{"formula": "amorphous SiO₂ slab bearing 4.1 OH per square nanometer of surface", "case": "band of the bend of OH bonded to Si (mixed with the Si-O stretch of OH bonded to Si; motion of the slab's own bonds; one mode per cell) at the reacting site before the step O-H* + SiMe3(OEt) → O-SiMe3* + EtOH, 1.5 nm² per periodic cell", "xc": "PBEsol", "remark": "not checked against measurements; one small patch, and a learned potential made the glass; less sure, as it couples to atoms that were held", "infrared intensity per cell for polarization perpendicular to the surface [km/mol]": 67}
{"formula": "(2×1) phase of H-covered Si(001)", "case": "band of the Ge-H stretch of GeH bonded to three Si (one mode per cell) at the reacting site after the step H* + H* → H2(g) (with one atom from each of two neighbouring top atoms that aren't dimerised (SiH-H and GeH-H); each site atom also has an outer H), 2.4 nm² per periodic cell", "xc": "r2SCAN+rVV10", "remark": "not checked against measurements; this method's intensities are noisy on Si and Ge, and weak ones by twofold or more; the product may have lower forms", "infrared intensity per cell for polarization perpendicular to the surface [km/mol]": 27}
{"formula": "β-Si₃N₄(0001) with NH₂ and NH coverages of 6.0 and 6.0 nm⁻²", "case": "band of the N-H stretch of NH bonded to two Si (one mode per cell) at the reacting site before the step N-HfCl3* + NH3 → N-HfCl2(NH2)* + HCl (earlier: HfCl4 binds at N-H and loses Cl as HCl), 1.5 nm² per periodic cell", "xc": "PBEsol", "remark": "not checked against measurements; rough, from few k-points", "infrared intensity per cell, sum of the two in-plane polarizations [km/mol]": 82}
{"formula": "hydroxylated (-111)-oriented monoclinic HfO₂ surface with 2.3 × 10¹⁴ terminal and 2.3 × 10¹⁴ bridging OH per cm²", "case": "band of the wag of CH2 bonded to C and S (mixed with the rock of CH3 bonded to C; one mode per cell) at the reacting site after the step OH* + EtSH → SEt* + H2O, 1.3 nm² per periodic cell", "xc": "r2SCAN+rVV10", "remark": "not checked against measurements; the product may have lower forms", "infrared intensity per cell for polarization perpendicular to the surface [km/mol]": 4.8}